amorphous InGaZnO4 of low density (5.24 g/cm³), Zn atom (bonded to 4 O; to 5 O without the defect; 3.69 Å from the defect) at interstitial H (charge +1; as a hydroxyl; nearest metals In at 2.4 Å, In at 2.6 Å, Ga at 2.9 Å, Ga at 3.0 Å and Zn at 3.2 Å) by HSE06 on r²SCAN geometries (remark: such values missed their lab check; a learned potential made the glass) => ⁶⁷Zn quadrupolar coupling constant C_Q 15.5 MHz